* gallium niobate (GaNbO4) (space group C2/m, No. 12), Al atom occupying a Ga lattice site, 1 of 6 replaced: HSE (remark: doubtful: the cell isn't fully relaxed) computed maximum bandgap in the neighbourhood of the Fermi energy 5.224 eV, computed ε(lowest unoccupied) − ε(highest occupied) 5.224 eV